Computed values

* hexagonal ditungsten trinitride, ISPIN = 1: DFT-r2SCAN heat of formation -0.2 eV/atom
* Sc2SnSiSe6 (space group R3): r2SCAN+rVV10 ρ_calc 4.64 g/cc, energy above the convex hull of competing phases 98 meV per atom, atomisation energy per atom 4.43 eV/atom